r²SCAN gives SrCrN3 [Cmcm, no. 63] a site moments (Cr) of 1.12 μB.
r²SCAN gives Sc6GeTe5 [C2/m, no. 12] a plasma frequency of 2.91 eV, a rms Fermi velocity of 3.53 ×10⁵ m/s, a resistivity times mean free path of 21.6 ×10⁻¹⁶ Ω m², a lowest plasma frequency of 2.72 eV, a highest plasma frequency of 3.09 eV and a resistivity times mean free path along best axis of 19.5 ×10⁻¹⁶ Ω m².
r²SCAN predicts that Hf3PtAl3Si2 [P-62m, no. 189] has a plasma frequency of 3.26 eV, a rms Fermi velocity of 3.24 ×10⁵ m/s, a resistivity times mean free path of 18.3 ×10⁻¹⁶ Ω m², a lowest plasma frequency of 2.60 eV, a highest plasma frequency of 3.54 eV and a resistivity times mean free path along best axis of 17.2 ×10⁻¹⁶ Ω m².
r²SCAN gives Mg2GaGe [Amm2, no. 38] a field gradient Vzz (Ga) of -3.07 ×10²¹ V/m², a field gradient's asymmetry (Ga) of 0.25, a quadrupole coupling size (Ga) of 12.7 MHz, a highest NQR line (Ga) of 6.41 MHz, a field gradient Vzz (Ge) of 1.70 ×10²¹ V/m² and a field gradient's asymmetry (Ge) of 0.20.
r²SCAN predicts that Hf2MnPt9 [P4/mmm, no. 123] has a shear modulus of 99.6 GPa, a Young's modulus of 262 GPa, a Poisson ratio of 0.32, a density of 19.1 g/cm³, a hydrostatic bulk modulus of 240 GPa and a universal anisotropy index of 0.40.
r²SCAN gives TaVSi [P-62m] a wavelength (dip in reflectance) of 390 nm and a reflectance (dip in reflectance) of 47 %.
r²SCAN gives Tl3Y2CrS6 [C2/m, no. 12] a sizes of spin moments (with spin-orbit coupling, Cr) of 2.84 μB.
r²SCAN predicts that Ti6MnIr5 [Cmmm, no. 65] has an energy of formation of -0.82 eV/atom.
r2SCAN+rVV10 gives C8H14K2O12 [P2_1/c, no. 14] a mean Bader basin volume (K) of 20.0 Å³, a mean Bader basin volume (H) of 3.0 Å³, a mean Bader basin volume (C) of 6.1 Å³ and a mean Bader basin volume (O) of 17.5 Å³.
r2SCAN+U predicts that Ca3MgMnO6 [R-3c, no. 167] has a quadrupole coupling size (Mg) of 7.63 MHz, a highest NQR line (Mg) of 2.29 MHz, a field gradient Vzz (Mn) of -0.62 ×10²¹ V/m², a field gradient's asymmetry (Mn) of 0.00, a quadrupole coupling size (Mn) of 4.93 MHz and a highest NQR line (Mn) of 1.48 MHz.
r2SCAN+SOC gives Pb(SeH)Br [C2/m] a valence spin splitting of 0.00 meV, a valence spin splitting coefficient α of 0.00 eV Å, a conduction spin splitting of 0.00 meV and a conduction spin splitting coefficient α of 0.00 eV Å.
r²SCAN gives TiTaNb3 [C2/m, no. 12] an interband ε2 (0.5 eV) of 166, an interband ε2 (0.75 eV) of 75, an interband ε2 (1 eV) of 40, an interband ε2 (1.25 eV) of 24, an interband ε2 (1.5 eV) of 16 and an interband ε2 (2 eV) of 13.
r2SCAN+rVV10 predicts that La4InBiO [Cmcm, no. 63] has an electrons per atom (filled shells, La 5d) of 1.9, a band centre from the Fermi level (filled shells, La 5d) of -1.91 eV, an electrons per atom (filled shells, La 4f) of 0.1, a band centre from the Fermi level (filled shells, La 4f) of -2.08 eV, an electrons per atom (filled shells, In 5s) of 1.2 and a band centre from the Fermi level (filled shells, In 5s) of -5.26 eV.
r²SCAN gives SrAu10Zn2 [Fmmm, no. 69] an electrons per atom (filled shells, Au 5d) of 9.8, a band centre from the Fermi level (filled shells, Au 5d) of -4.41 eV, an electrons per atom (filled shells, Zn 3d) of 10 and a band centre from the Fermi level (filled shells, Zn 3d) of -7.74 eV.
r²SCAN predicts that Li3Cr2NpS6 [C2/m] has a mean Bader basin volume (Li) of 3.7 Å³, a mean Bader basin volume (Cr) of 10.0 Å³, a mean Bader basin volume (Np) of 19.4 Å³ and a mean Bader basin volume (S) of 26.8 Å³.
r2SCAN+rVV10 predicts that TlBaNbS4 [Pnma, no. 62] has a nearest neighbours (Nb–S) of 2.25 Å, a nearest neighbours (Ba–S) of 3.17 Å and a nearest neighbours (Tl–S) of 3.25 Å.
r²SCAN predicts that ScHfBi [I4/mmm, no. 139] has a calculated band gap of 0.00 eV.
r²SCAN predicts that TiTaFe2Ir2Al2 [P-4m2, no. 115] has a log moment slope with log volume of 3.55 and a hydrostatic bulk modulus of 211 GPa.
r2SCAN+rVV10 gives CsMgAsS3 [P2_1/m, no. 11] an electron mass within layers of 0.34 m_e, an electron density of states mass of 2.1 m_e, an effective density of conduction states at 300 K of 7.7e+19 per cm³, a distance to the next conduction band of 0.89 eV, a hole mass of 1.2 m_e and a hole mass within layers of 0.91 m_e.
r²SCAN predicts that YCo2GeP [I4mm, no. 107] has a reflectance (450 nm) of 40 %, a reflectance (550 nm) of 39 %, a reflectance (633 nm) of 41 % and a reflectance (650 nm) of 41 %.
r²SCAN predicts that La4ZnAl2 [R-3m, no. 166] has a reflectance (450 nm) of 62 %, a reflectance (550 nm) of 54 %, a reflectance (633 nm) of 56 % and a reflectance (650 nm) of 57 %.
r2SCAN+rVV10 gives Tl3Sr2USe6 [C2/m, no. 12] an electron mass (at 8° from c) of 4.2 m_e, an electron mass (along b) of 8.1 m_e and an electron mass (at 8° from the normal to the bc plane) of 9.9 m_e.
r²SCAN gives Mg2NbIr5B2 [P4/mbm, no. 127] an interband ε2 (0.5 eV) of 9.6, an interband ε2 (0.75 eV) of 21, an interband ε2 (1 eV) of 33, an interband ε2 (1.25 eV) of 31, an interband ε2 (1.5 eV) of 24 and an interband ε2 (2 eV) of 21.
r²SCAN predicts that NbNi4Rh [F-43m] has a plasma frequency of 2.88 eV, a rms Fermi velocity of 2.60 ×10⁵ m/s, a resistivity times mean free path of 17.1 ×10⁻¹⁶ Ω m² and a spin polarisation of current of 15 %.